## reaction MoHCp(CO)3(g) + 5/2 N2H4(g) → Mo(s) + 5 HCN(g) + 3 CO(g) + 11/2 H2(g)
ωB97M-V with measured sublimation enthalpies results
remark: this method missed its lab check
enthalpy change of the reaction at 298 K: 4.69 eV

## single adatom of Mo on the Cu(111) substrate capped with one pseudomorphic Pd layer
r²SCAN+rVV10 results
remark: a lower site may have been missed; the adatom is metastable, as it's lower once it enters or rearranges the surface; the adatom is partly embedded, or the surface buckles under it; functionals disagree on its spin; the added element's arrangement is assumed
energy change on exchange with a surface atom: -2.294 eV

## Σ3 (110) twist grain boundary in rock-salt HfN
DFT (r2SCAN) results
site-to-nucleus distance of the largest interstitial site: 2.52 Å

## Rh(111) with 6.0 Cl per nm² on its terrace, etch step *RhCl + *Cl → RhCl2(g) (the Rh is an adatom, and takes Cl from the terrace), 0.99 nm² cell
rev-vdW-DF2//r²SCAN+rVV10 results
remark: not checked against measurements; another form of the site takes a further ligand with no barrier; its electronic state is in doubt; other bonds change too; r2SCAN+rVV10's magnetism here may be an artefact; the open-shell product is less sure
ΔE$_{rxn}$ including desorption of the products: 3.08 eV

## amorphous HfO2 with 6.7 OH per nm², reaction [C2H5O]* + Hf(OtBu)4 → OtBu* + [C2H5O]Hf(OtBu)3 (Hf(OtBu)4 = tetrakis(tert-butoxo)hafnium) at a full inhibitor layer of ethanol (bound by EtOH + OH* → C2H5O* + H2O; 5.9 per nm²), 1.19 nm² cell
rev-vdW-DF2//r²SCAN+rVV10 results
remark: not checked against measurements; crowded by its periodic images; from a constrained structure, not a true saddle; one patch of a glass that a learned potential made; the constraint may raise the top
activation barrier from the adsorbed state: 3.10 eV

## F⁻-induced cleavage of the Si–O bond in a Si(OH)$_{3}$-OGe(OH)$_{3}$ cluster representing the oxide of SiGe in water, plus 3 explicit H2O, etchant conc. 1 M, proceeding associatively
LC-ωPBE-D3(BJ)/SMD//B3LYP-D4 results
remark: this method missed its lab check
Gibbs energy change ΔG for forming the prereaction complex from the separated reactants at 25 °C: 9.5 kJ mol⁻¹
Gibbs free energy of the first transition state (Si-F bond formation) relative to the separated reactants at 25 °C: 41.9 kJ mol⁻¹
ΔG(INT) vs. separated reactants (adduct, 25 °C): 19.9 kJ mol⁻¹
G(TS2) − G(separated reactants) for the Si–O bond-breaking step at 25 °C: 62.7 kJ mol⁻¹
product-complex free energy at 25 °C, referenced to the free reactants: 31.1 kJ mol⁻¹

## 4H-CSi in P6$_{3}$mc, no. 186, Sc$_\text{Si}$, lowest-energy structure taken separately for each charge
hybrid DFT (HSE06) results
remark: not checked against measurements
trace of the relaxation volume tensor for q = -1, E$_{F}$ at the VBM: 9.9 Å^3
ΔV$_{rel}$ (q = -1, E$_{F}$ = E$_{C}$): 9.5 Å^3
sensitivity of the defect formation energy to biaxial tensile strain in the (001) plane, charge state -1, electron chemical potential at the VBM: -270 meV/%
formation energy strain slope, uniaxial tension ∥ [100], q = -1, E$_{F}$ − E$_{VBM}$ = 0: -107 meV/%

## gaseous GaHCl, name: chlorohydridogallium
ωB97X-D3(BJ) results
harm. freq. (mode 1/3, ascending): 407 1/cm
harm. freq. (mode 2/3, ascending): 540 1/cm
harm. freq. (mode 3/3, ascending): 1808 1/cm

## α-quartz O$_{2}$Si in P3$_{2}$21, no. 154, Au$_\text{i}$, charge +2, spin 1/2, about C2 symmetry, nucleus: O with 2 Si at 1.64 to 1.66 Å, 2.47 Å from the atom with the most spin, mean of 2 alike
hybrid DFT (HSE06) results
¹⁷O principal hyperfine coupling constant (smallest in magnitude): -16.8 MHz
intermediate-magnitude principal value of the ¹⁷O hyperfine tensor: -16.9 MHz
principal component of A(¹⁷O) with the largest absolute value: -56.6 MHz
core-polarisation term of the isotropic ¹⁷O HFCC: 10.6 MHz

## tetragonal GeO$_{2}$, In$_\text{Ge}$
DD-RSH-CAM results
remark: this method missed its lab check on levels
emission bandwidth at 300 K for electron capture by a center of charge 0: 0.78 eV

## reaction TiCl4* + Si* → TiCl3* + SiCl* on Si-terminated C54-TiSi2(111)
harmonic transition-state theory on r²SCAN+rVV10//rev-vdW-DF2 results
remark: the same calculation in rev-vdW-DF2 missed its lab check on barriers; the surface itself rearranges
log10 k$_{fwd}$ (s⁻¹ per site, unit coverages) at 200 °C: 6.7
log10 k$_{fwd}$ (s⁻¹ per site, unit coverages) at 300 °C: 7.7
log10 k$_{fwd}$ (s⁻¹ per site, unit coverages) at 400 °C: 8.4

## an extra In atom in silicon-rich hydrogenated amorphous silicon nitride (SiN:H) with 13% H, charge 0, mean over cells' lowest sites
r²SCAN+rVV10 on r²SCAN geometries results
remark: not checked against measurements; the glass is a bond-switching model; charge or spin leaves the guest in some cells
solution energy relative to bulk In: 1.46 eV
E$_{sol}$ vs. isolated In atom: -1.19 eV

## Si(100)-(2×1), with one Cl on each dimer atom, reaction Cl* + Ge2H6 → H* + GeH2(GeH3)Cl, 1.18 nm² cell, gas at 10 Pa
transition-state theory on rev-vdW-DF2//r²SCAN+rVV10 results
remark: this method missed its lab check on sticking probabilities
Arrhenius activation energy of the reaction from the adsorbed state at 250 °C: 1.39 eV
log10 of the surface reaction rate constant relative to the adsorbed state, k in s⁻¹, T = 250 °C: -2.0
log10 of the rate constant of the reverse reaction in s⁻¹ at 250 °C: 2.8
log10 of the reactive sticking coefficient at 250 °C: -16.2

## the gas-phase reaction CuEt → CuH + C2H4
transition-state theory on PBE0-D3(BJ) results
remark: not checked against measurements
log10(k∞/s⁻¹) at 200 °C: -6.9
log10(k∞/s⁻¹) at 300 °C: -3.5
log10(k∞/s⁻¹) at 400 °C: -1.0

## polar orthorhombic (Pca21) ZrO2 with Sr on 6.25% of the cation sites and compensating vacancies on 3.12% of the O sites, stress-free, one quasi-random Zr30Sr2O62 cell, single domain, axis 1 the long one and 3 along the polarization as counted from fluorite
hybrid DFT (HSE06) results
remark: not checked against measurements
elastic constant C$_{44}$: 82 GPa
elastic constant C$_{55}$: 63 GPa
elastic constant C$_{66}$: 92 GPa

## an isolated pair of neutral Mo and Sb atoms, lowest electronic state found, relative to the separate atoms
scalar-relativistic r²SCAN results
remark: not checked against measurements
pair interaction energy at an interatomic distance of 2.4 Å: -1.879 eV

## polar orthorhombic (Pca21) HfO2 with In on 6.25% of the cation sites and compensating vacancies on 1.56% of the O sites, (111) film at -2% biaxial strain, one quasi-random Hf30In2O63 cell, single domain, axis 1 the long one and 3 along the polarization as counted from fluorite
r²SCAN+rVV10 results
frozen-ion piezoelectric constant e33: 0.58 C m⁻²
internal-strain contribution to the piezoelectric constant e33: -2.09 C m⁻²
clamped-ion elastic modulus C33: 474 GPa

## tetragonal (P4mm) PbTiO$_{3}$(001) sandwiched between SrO-terminated SrRuO$_{3}$(001) electrodes under short-circuit conditions, 17 cation planes thick, ending in TiO2, cubic perovskite SrRuO3 strained to fit the film, abrupt single-domain model, with Sn in place of all the outermost cations at its top interface
r²SCAN+rVV10 results
remark: not checked against measurements; sensitive to spin; a band edge is near the Fermi level in r2SCAN+rVV10, so carriers may spill into the film; carriers spilled into the film in r2SCAN+rVV10, so barriers and fields reflect a pinned band edge, not the interface
change in mean electron barrier of both interfaces on polarization reversal (P$_{up}$ − P$_{down}$): 0.16 eV

## amorphous indium gallium zinc oxide with an atomic ratio of In:Ga:Zn = 2:1:2, In atom (with a share of the trapped electrons; neighbours O at 2.02, 2.08, 2.13 and 2.44 Å; nearest metal Zn at 2.72 Å; 2.02 Å from the defect) at an O vacancy (charge 0; the missing O was bonded to 1 In and 3 Zn; nearest metals Zn at 1.5 Å, Zn at 1.6 Å, In at 2.0 Å, Zn at 3.1 Å and Ga at 3.6 Å)
HSE06 on r²SCAN geometries results
remark: such values missed their lab check, which had only other elements; a learned potential made the glass; the sign means little, as η is near 1
¹¹⁵In nuclear quadrupole coupling constant (C_Q): 203 MHz
η$_{Q}$: 0.97

## ordered In$_{0.75}$Al$_{0.25}$As in P$\bar{4}$3m, no. 215, Mo$_\text{In}$, atomically ordered alloy
r²SCAN+rVV10 with HSE06 band edges results
remark: a further charge may be stable
highest stable charge state: 1 e
lowest stable charge state q: 0.00 e

## In-for-Sn substitution in a freestanding 1T-phase SnS$_{2}$ monolayer
r²SCAN+rVV10+SOC results
remark: the same atoms are lower as another defect; such values missed their lab check
(+2/+1) CTL above the VBM: -0.61 eV
(+2/+1) CTL below the CBM: 2.56 eV
(+2/+1) transition level referenced to vacuum: -7.72 eV

## amorphous indium gallium oxide with an atomic In:Ga ratio of 3:1, O atom (neighbours Ga at 1.81 Å (which has 3 O), In at 2.11 Å (5 O), In at 2.15 Å (6 O); 2.98 Å from the defect) at an O vacancy (charge +1; the missing O was bonded to 2 In and 2 Ga; nearest metals Ga at 1.8 Å, Ga at 2.2 Å, In at 2.5 Å, In at 2.6 Å and In at 3.6 Å)
DFT (r2SCAN) results
remark: not checked against measurements; a learned potential made the glass; it may ionize in a larger cell; this form is never the stable one in HSE06
¹⁷O a$_{iso}$: -61.8 MHz
smallest-magnitude ¹⁷O A-tensor principal component: -53.3 MHz
intermediate-magnitude principal value of the ¹⁷O hyperfine tensor: -53.6 MHz
principal value of A(¹⁷O) with the largest magnitude: -78.5 MHz

## fully passivated Ge(100)-2×1 with one OH on each dimer atom along one side of the row and one H on each along the other, band of the symmetric Si-C stretch of CH3 bonded to Si (one mode per cell) at the reacting site after the step O-H* + SiMe3(NMe2) → O-SiMe3* + HNMe2, lateral cell size 1.3 nm²
r²SCAN+rVV10 results
remark: not checked against measurements; this method's intensities are noisy on Si and Ge, and weak ones by twofold or more; the product may have lower forms
IR intensity per cell with the field normal to the surface: 0.0 km/mol

## Ce-doped polar orthorhombic Hf$_{0.5}$Zr$_{0.5}$O$_{2}$ (Pca2₁) with Ce on 6.25% of cation sites, (111) thin film under -3% biaxial strain, one quasirandom Hf$_{15}$Zr$_{15}$Ce$_{2}$O$_{64}$ supercell
DFT (LDA) results
remark: not checked against measurements
a-axis lattice constant: 5.139 Å
unit-cell dimension along the b axis: 4.982 Å
c: 5.008 Å

## α-Ga$_{2}$O$_{3}$, P$_\text{Ga}$, direction-averaged, at a neutral defect density of 1e20 cm^-3
HSE06 (partly with r²SCAN force constants) + T-matrix and Boltzmann transport results
remark: the same calculation in r2SCAN missed its lab check
thermal conductivity (lattice part, 200 K): 19.9 W m⁻¹ K⁻¹
thermal conductivity (lattice part, 400 K): 9.56 W m⁻¹ K⁻¹
thermal conductivity (lattice part, 600 K): 6.49 W m⁻¹ K⁻¹

## gas-phase dissociative electron attachment e⁻ + AlCl2(SMe) → AlCl2⁻ + SMe
r²SCAN-D4//ωB97X-D3(BJ) results
remark: not checked against measurements
0 K thermochemical limit for the reaction: 1.53 eV

## the aqueous equilibrium [MoO(O2)2(H2O)2] + H2O2 ⇌ [MoO(H2O2)(O2)2(H2O)] + H2O, ligand, in any protonation state: peroxide
ωB97M-V/C-PCM//B3LYP-D4 with no outer waters results
remark: not checked against measurements, and ωB97M-V/SMD's mean absolute error on binding constants is 8.1 log units
log K at 25 °C: -3.5

## chlorine incorporated in place of oxygen in an amorphous oxide of In, Ga and Zn in the atomic ratio 3:2:1, oxygen site, original nearest neighbors: Zn 2.01 Å, In 2.04 Å, In 2.10 Å
hybrid DFT (HSE06) results
remark: a learned potential made the glass; not checked against measurements; one site in one model; the ion has left its site, so it's more like an interstitial near a neutral vacancy
(+1/-1) CTL below the CBM: -0.67 eV

## [In(C$_{6}$H$_{4}$O$_{2}$)(OH)(H$_{2}$O)$_{3}$] dissolved in water, octahedral, singlet, ligand bound by 2 phenolic O; ligand, in any protonation state: catecholate
B3LYP-D4/C-PCM with no outer waters results
maximum harmonic vibrational wavenumber: 3818 1/cm

## gas-phase reaction HfCp2Cl2 + Si(O)(OSiH3)2 → Hf(OSi(OSiH3)2(cyclo[CHCHCHCHCH]))CpCl2, second reactant: a molecular model of a silanone, which is an Si=O; surface modeled: silica
PBE0-D3(BJ)//ωB97X-D3(BJ) results
remark: not checked against measurements
ΔH$_{rxn}$ at 298 K: -248.8 kJ mol⁻¹

## silicon dangling bond back-bonded to three carbon atoms near the interface of Al$_{2}$O$_{3}$ with the (0001) face of 4H-SiC, 0.9 Å into the 4H-SiC from interface 1, the Si face, (0001), of 4H-SiC against Al2O3, Fermi level at the VBM of 4H-SiC, against H2 molecules
HISS results
remark: one site in one model; not checked against measurements
E^f (q = +1), H-passivated site as reference: -0.27 eV
E^f (q = 0), H-passivated site as reference: 1.70 eV
E^f (q = -1), H-passivated site as reference: 4.74 eV

## amorphous indium gallium zinc oxide with an atomic ratio of In:Ga:Zn = 1:2:1, O atom (bonded to 2 In and 1 Ga at 1.91 to 2.10 Å), defect-free, melt-quenched sample 2
LAK on r²SCAN geometries results
remark: such values missed their lab check; a learned potential made the glass
¹⁷O NMR quadrupolar coupling parameter C_Q: 4.63 MHz